Computed values

Sr2Cu3SnGe4 in P-4m2 by r2SCAN meta-GGA -> interband imaginary permittivity ε″ at 0.5 eV 57, interband imaginary permittivity ε″ at 0.75 eV 26, interband imaginary permittivity ε″ at 1 eV 21, interband imaginary permittivity ε″ at 1.25 eV 15, interband imaginary permittivity ε″ at 1.5 eV 15, interband imaginary permittivity ε″ at 2 eV 18
Hf2Mn2Al in P4/mbm by r2SCAN meta-GGA -> interband imaginary permittivity ε″ at 3 eV 16, interband imaginary permittivity ε″ at 5 eV 8.2
Fe3Co4 in R-3m by r2SCAN meta-GGA -> interband imaginary permittivity ε″ at 0.5 eV 56, interband imaginary permittivity ε″ at 0.75 eV 29, interband imaginary permittivity ε″ at 1 eV 18, interband imaginary permittivity ε″ at 1.25 eV 19, interband imaginary permittivity ε″ at 1.5 eV 20, interband imaginary permittivity ε″ at 2 eV 17
CdBiSb in C2/m by r²SCAN+rVV10 -> interband imaginary permittivity ε″ at 3 eV 7.8, interband imaginary permittivity ε″ at 5 eV 4.1
Hf3Ge2 in P4/mbm by r2SCAN meta-GGA -> interband imaginary permittivity ε″ at 3 eV 13, interband imaginary permittivity ε″ at 5 eV 11
Ca2Sb in P4/nmm by r²SCAN+rVV10 -> interband imaginary permittivity ε″ at 3 eV 14, interband imaginary permittivity ε″ at 5 eV 5.3
HfNb2C2 in Immm by r2SCAN meta-GGA -> interband imaginary permittivity ε″ at 3 eV 14, interband imaginary permittivity ε″ at 5 eV 12
Pd4Pt5Cu in P4/mmm by r2SCAN meta-GGA -> interband imaginary permittivity ε″ at 0.5 eV 108, interband imaginary permittivity ε″ at 0.75 eV 65, interband imaginary permittivity ε″ at 1 eV 48, interband imaginary permittivity ε″ at 1.25 eV 37, interband imaginary permittivity ε″ at 1.5 eV 30, interband imaginary permittivity ε″ at 2 eV 19
FeNi6Rh in P-6m2 by r2SCAN meta-GGA -> interband imaginary permittivity ε″ at 0.5 eV 61, interband imaginary permittivity ε″ at 0.75 eV 39, interband imaginary permittivity ε″ at 1 eV 43, interband imaginary permittivity ε″ at 1.25 eV 47, interband imaginary permittivity ε″ at 1.5 eV 41, interband imaginary permittivity ε″ at 2 eV 31
silver indium diselenide in R-3m by r2SCAN meta-GGA -> interband imaginary permittivity ε″ at 0.5 eV 6.9, interband imaginary permittivity ε″ at 0.75 eV 2.2, interband imaginary permittivity ε″ at 1 eV 1.2, interband imaginary permittivity ε″ at 1.25 eV 0.89, interband imaginary permittivity ε″ at 1.5 eV 0.99, interband imaginary permittivity ε″ at 2 eV 2.3
HfTi3N4 in Pm-3m by r2SCAN meta-GGA -> interband imaginary permittivity ε″ at 3 eV 1.6, interband imaginary permittivity ε″ at 5 eV 6.4
ZrAlSi in Cmcm by r2SCAN meta-GGA -> interband imaginary permittivity ε″ at 3 eV 18, interband imaginary permittivity ε″ at 5 eV 13
Ti4TaC4 in I4/m by r2SCAN meta-GGA -> interband imaginary permittivity ε″ at 3 eV 13, interband imaginary permittivity ε″ at 5 eV 11
LaMnRuGe2 in I-4m2 by r2SCAN meta-GGA -> interband imaginary permittivity ε″ at 0.5 eV 9.7, interband imaginary permittivity ε″ at 0.75 eV 18, interband imaginary permittivity ε″ at 1 eV 29, interband imaginary permittivity ε″ at 1.25 eV 23, interband imaginary permittivity ε″ at 1.5 eV 20, interband imaginary permittivity ε″ at 2 eV 18
Sr3La3YTe8 in R-3m by r²SCAN+rVV10 -> interband imaginary permittivity ε″ at 0.5 eV 5.1, interband imaginary permittivity ε″ at 0.75 eV 1.3, interband imaginary permittivity ε″ at 1 eV 0.70, interband imaginary permittivity ε″ at 1.25 eV 0.74, interband imaginary permittivity ε″ at 1.5 eV 1.6, interband imaginary permittivity ε″ at 2 eV 0.33
Zr2AgC in R-3m by r2SCAN meta-GGA -> interband imaginary permittivity ε″ at 0.5 eV 47, interband imaginary permittivity ε″ at 0.75 eV 37, interband imaginary permittivity ε″ at 1 eV 34, interband imaginary permittivity ε″ at 1.25 eV 37, interband imaginary permittivity ε″ at 1.5 eV 19, interband imaginary permittivity ε″ at 2 eV 8.6
CaLa2GaO in P4/mmm by r2SCAN meta-GGA -> interband imaginary permittivity ε″ at 3 eV 8.0, interband imaginary permittivity ε″ at 5 eV 7.7
Ca6BiO8 in Fm-3m by r2SCAN meta-GGA -> interband imaginary permittivity ε″ at 0.5 eV 0.00, interband imaginary permittivity ε″ at 0.75 eV 0.00, interband imaginary permittivity ε″ at 1 eV 0.00, interband imaginary permittivity ε″ at 1.25 eV 0.00, interband imaginary permittivity ε″ at 1.5 eV 0.00, interband imaginary permittivity ε″ at 2 eV 0.00
LaCuZnGe2 in I-4m2 by r2SCAN meta-GGA -> interband imaginary permittivity ε″ at 0.5 eV 24, interband imaginary permittivity ε″ at 0.75 eV 25, interband imaginary permittivity ε″ at 1 eV 31, interband imaginary permittivity ε″ at 1.25 eV 29, interband imaginary permittivity ε″ at 1.5 eV 24, interband imaginary permittivity ε″ at 2 eV 21
ZrOs in Pm-3m by r2SCAN meta-GGA -> interband imaginary permittivity ε″ at 0.5 eV 2.8, interband imaginary permittivity ε″ at 0.75 eV 8.5, interband imaginary permittivity ε″ at 1 eV 18, interband imaginary permittivity ε″ at 1.25 eV 17, interband imaginary permittivity ε″ at 1.5 eV 16, interband imaginary permittivity ε″ at 2 eV 23
Ti2Ni3Zn in P4/mmm by r2SCAN meta-GGA -> interband imaginary permittivity ε″ at 3 eV 21, interband imaginary permittivity ε″ at 5 eV 8.7
Ba2AgGa3 in Fmmm by r2SCAN meta-GGA -> interband imaginary permittivity ε″ at 0.5 eV 30, interband imaginary permittivity ε″ at 0.75 eV 31, interband imaginary permittivity ε″ at 1 eV 32, interband imaginary permittivity ε″ at 1.25 eV 26, interband imaginary permittivity ε″ at 1.5 eV 17, interband imaginary permittivity ε″ at 2 eV 8.2
BaPt2ZnAl in I-4m2 by r2SCAN meta-GGA -> interband imaginary permittivity ε″ at 0.5 eV 42, interband imaginary permittivity ε″ at 0.75 eV 33, interband imaginary permittivity ε″ at 1 eV 32, interband imaginary permittivity ε″ at 1.25 eV 26, interband imaginary permittivity ε″ at 1.5 eV 23, interband imaginary permittivity ε″ at 2 eV 12
ScRuIrSn in F-43m by r2SCAN meta-GGA -> interband imaginary permittivity ε″ at 0.5 eV 23, interband imaginary permittivity ε″ at 0.75 eV 17, interband imaginary permittivity ε″ at 1 eV 18, interband imaginary permittivity ε″ at 1.25 eV 23, interband imaginary permittivity ε″ at 1.5 eV 27, interband imaginary permittivity ε″ at 2 eV 25
Gd2IrPb in P4/mmm by r2SCAN meta-GGA -> interband imaginary permittivity ε″ at 3 eV 14, interband imaginary permittivity ε″ at 5 eV 9.1
Sr5Cu3 in I4/mcm by r2SCAN meta-GGA -> interband imaginary permittivity ε″ at 0.5 eV 68, interband imaginary permittivity ε″ at 0.75 eV 51, interband imaginary permittivity ε″ at 1 eV 37, interband imaginary permittivity ε″ at 1.25 eV 21, interband imaginary permittivity ε″ at 1.5 eV 15, interband imaginary permittivity ε″ at 2 eV 7.9
Pd9CuBi2 in P4/mmm by r2SCAN meta-GGA -> interband imaginary permittivity ε″ at 0.5 eV 55, interband imaginary permittivity ε″ at 0.75 eV 59, interband imaginary permittivity ε″ at 1 eV 71, interband imaginary permittivity ε″ at 1.25 eV 54, interband imaginary permittivity ε″ at 1.5 eV 43, interband imaginary permittivity ε″ at 2 eV 29
Ba2GaGe3 in Fmmm by r2SCAN meta-GGA -> interband imaginary permittivity ε″ at 0.5 eV 35, interband imaginary permittivity ε″ at 0.75 eV 28, interband imaginary permittivity ε″ at 1 eV 26, interband imaginary permittivity ε″ at 1.25 eV 14, interband imaginary permittivity ε″ at 1.5 eV 8.6, interband imaginary permittivity ε″ at 2 eV 11
Ca2Au3Zn in Cm by r2SCAN meta-GGA -> interband imaginary permittivity ε″ at 3 eV 6.8, interband imaginary permittivity ε″ at 5 eV 5.5
Zr4CuZn in P4/mcc by r2SCAN meta-GGA -> interband imaginary permittivity ε″ at 3 eV 14, interband imaginary permittivity ε″ at 5 eV 7.5
BaSrZnAl in R3m by r²SCAN+rVV10 -> interband imaginary permittivity ε″ at 3 eV 3.7, interband imaginary permittivity ε″ at 5 eV 3.3
NiAgSb4 in P21/c by r2SCAN meta-GGA -> interband imaginary permittivity ε″ at 0.5 eV 67, interband imaginary permittivity ε″ at 0.75 eV 60, interband imaginary permittivity ε″ at 1 eV 52, interband imaginary permittivity ε″ at 1.25 eV 46, interband imaginary permittivity ε″ at 1.5 eV 43, interband imaginary permittivity ε″ at 2 eV 33